cobalt nickel germanide CoNi₂Ge₆ in P3̄m1 by DFT-PBE => E_form -0.17 eV/atom
Pb2In in I4/mmm by MACE-MPA-0 (machine-learned potential) => E_form 0.02 eV/atom
magnesium zinc oxide MgZnO₂ in P3m1 by DFT-PBE => E_form -2.05 eV/atom
Al3As2Sb in Imm2 by DFT-PBE => E_form -0.36 eV/atom